Crystal & Space group & System & Functional & Remark & Result \\
\hline
Ni2GaGe2 & Pmmn & (010) surface, 8.2 Å film & r2SCAN & - & density of states within about 0.2 eV of the Fermi level 0.379 states/eV per atom \\
Bi$_2$Hg & P-3m1 & - & PBEsol+D3(BJ) & - & density of states within about 0.2 eV of the Fermi level 0.312 states/eV per atom \\
AgEuSeF & P4/nmm & - & r2SCAN & - & density of states within about 0.2 eV of the Fermi level 2.035 states/eV per atom; spin polarisation near the Fermi level 99.12 %; largest spin moment on one atom 6.539 μB \\
PtRuBaO$_6$ & P312 & - & r2SCAN+rVV10 & - & density of states within about 0.2 eV of the Fermi level 0.363 states/eV per atom; spin polarisation near the Fermi level 98.69 %; largest spin moment on one atom 1.308 μB \\
La$_2$MgP$_2$(100) surface & P4/mbm & film thickness 11.5 Å & PBEsol & - & density of states within about 0.2 eV of the Fermi level 0.460 states/eV per atom \\
InCuAg$_2$S$_4$ & I-4 & - & r2SCAN+D3(BJ)-ATM & - & density of states within about 0.2 eV of the Fermi level 0.736 states/eV per atom \\
Al$_2$FeMn(110) surface & Fm-3m & film thickness 4.1 Å & PBEsol & - & density of states within about 0.2 eV of the Fermi level 0.644 states/eV per atom; spin polarisation near the Fermi level -29.76 %; largest spin moment on one atom 2.819 μB \\
ZnAg$_4$Mg$_2$Ba(11-20) surface & R-3m & film thickness 11.5 Å & r2SCAN & - & density of states within about 0.2 eV of the Fermi level 0.485 states/eV per atom \\
ZnLaCa(110) surface & I4mm & film thickness 5.1 Å & PBEsol & - & density of states within about 0.2 eV of the Fermi level 1.248 states/eV per atom \\
Zn$_5$Pd$_6$Fe(100) surface & C2/m & film thickness 6.5 Å & BEEF-vdW & - & density of states within about 0.2 eV of the Fermi level 0.462 states/eV per atom; spin polarisation near the Fermi level -32.19 %; largest spin moment on one atom 3.085 μB \\
Ga$_6$Ag$_5$Mg(010) surface & C2/m & film thickness 13.2 Å & LDA & - & density of states within about 0.2 eV of the Fermi level 0.373 states/eV per atom \\
CaPt2Ga2 & - & (100) film, about 8 Å thick (on the ordered crystal's own axes), with Ba for the outermost Ca & r2SCAN & - & density of states within about 0.2 eV of the Fermi level 0.444 states/eV per atom \\
Cu$_2$Rh & P-3m1 & - & r2SCAN & - & density of states within about 0.2 eV of the Fermi level 0.782 states/eV per atom; mean Fermi velocity 4.037 10⁵ m/s \\
Ca$_4$Sr$_3$(101) surface & I4/mmm & film thickness 9.0 Å & SCAN+rVV10 & - & density of states within about 0.2 eV of the Fermi level 1.411 states/eV per atom \\
Co$_2$Rh$_3$Ru(11-20) surface & P3m1 & film thickness 5.3 Å & PBEsol & - & density of states within about 0.2 eV of the Fermi level 1.663 states/eV per atom; spin polarisation near the Fermi level -9.23 %; largest spin moment on one atom 1.921 μB \\
CoIr$_4$(110) surface & I4/m & film thickness 12.6 Å & LDA & - & density of states within about 0.2 eV of the Fermi level 1.340 states/eV per atom; spin polarisation near the Fermi level -8.61 %; largest spin moment on one atom 0.877 μB \\
LaAg2Al2 & P4/nmm & (100) surface, 11.0 Å film & HSE06 & - & density of states within about 0.2 eV of the Fermi level 0.556 states/eV per atom \\
L10 NiFe(110) surface & P4/mmm & film thickness 3.5 Å & WC & - & density of states within about 0.2 eV of the Fermi level 0.980 states/eV per atom; spin polarisation near the Fermi level -68.74 %; largest spin moment on one atom 2.945 μB \\
InCuNi$_2$(100) surface & I-4m2 & film thickness 7.5 Å & LDA & doubtful & density of states within about 0.2 eV of the Fermi level 0.818 states/eV per atom \\
AuY$_2$Mg & - & thin (110)-oriented layer, about 8 Å thick, with palladium in place of the outermost gold & HSE06 & doubtful & density of states within about 0.2 eV of the Fermi level 0.788 states/eV per atom \\
NiCo$_2$Fe$_3$(11-20) surface & P3m1 & film thickness 4.9 Å & r2SCAN & not the ground state & density of states within about 0.2 eV of the Fermi level 0.697 states/eV per atom; spin polarisation near the Fermi level -57.62 %; largest spin moment on one atom 3.245 μB \\
InRh$_2$Ta$_2$ & I4/mmm & - & LDA & - & density of states within about 0.2 eV of the Fermi level 0.727 states/eV per atom \\
PdRh$_4$Ta$_5$(101) surface & P4/mmm & film thickness 8.4 Å & HSE06 & - & density of states within about 0.2 eV of the Fermi level 0.559 states/eV per atom \\
RuNb$_2$Ta$_2$(110) surface & I4/mmm & film thickness 4.5 Å & vdW-DF3-opt1 & - & density of states within about 0.2 eV of the Fermi level 1.292 states/eV per atom \\
Al$_3$CuPt & P3m1 & - & AM05 & - & density of states within about 0.2 eV of the Fermi level 0.200 states/eV per atom \\
InRuSc & - & thin (10-10)-oriented layer, slab thickness of about 11 Å, surface indexed in the ordered cell & HSE06 & - & density of states within about 0.2 eV of the Fermi level 0.537 states/eV per atom \\
AlGa$_2$Ru$_3$ & - & thin (010)-oriented layer, approx. thickness: 13 Å, orientation: {110} (parent cubic basis), substitution: Si for outermost Ga & WC & - & density of states within about 0.2 eV of the Fermi level 0.773 states/eV per atom \\
In$_4$ZrSc$_5$(101) surface & P4/mmm & film thickness 9.7 Å & MS1 & - & density of states within about 0.2 eV of the Fermi level 0.941 states/eV per atom \\
MoW$_2$Ta$_2$(0001) surface & R-3m & film thickness 13.7 Å & PBEsol & - & density of states within about 0.2 eV of the Fermi level 0.798 states/eV per atom \\
Mn$_3$Sb & - & thin (111)-oriented layer, about 9 Å thick, with nickel in place of the outermost manganese & rMS-RPBEl & - & density of states within about 0.2 eV of the Fermi level 0.881 states/eV per atom; spin polarisation near the Fermi level -32.61 %; largest spin moment on one atom 2.533 μB \\
NbRu2NiAl2 & Amm2 & (010) surface, 8.4 Å film & r2SCAN+rVV10 & - & density of states within about 0.2 eV of the Fermi level 0.565 states/eV per atom \\
Pd$_3$Sc$_2$Y(110) surface & P4/mmm & film thickness 9.4 Å & r2SCAN & - & density of states within about 0.2 eV of the Fermi level 0.563 states/eV per atom \\